Computed values

At the HSE06 ΔSCF on r2SCAN+rVV10 geometries level, a surface Ga atom (bonded to 5 O; 4.4 Å below the adsorbate-free surface's top heavy atom) beside reacted SiMe3Cl (split into C3H9Si (on O) and Cl (on In)) on amorphous InGaZnO4 with 6.9 OH per nm² (coverage 0.86 per nm²) (remark: its lab check passed, but had no case like this; one small patch, and a learned potential made the glass; the surface is metastable, as it has a lower form; other products may be lower) shows a Ga 2p3/2 binding energy shift relative to the substrate peak of 0.35 eV.

At the PBEsol ΔSCF on r2SCAN+rVV10 geometries level, a surface Ga atom (bonded to 3 N, and to In of the adsorbate; 0.1 Å above the adsorbate-free surface's top heavy atom) beside reacted InMe3 (split into CH3In (on Ga and N), CH3 (on N) and CH3 (on Ga)) on clean GaN(10$\bar{1}$0) surface (θ = 1.01 nm⁻²) (remark: its lab check passed, but had no case like this; other products may be lower) shows a Ga 2p3/2 binding energy shift relative to the substrate peak of 0.26 eV.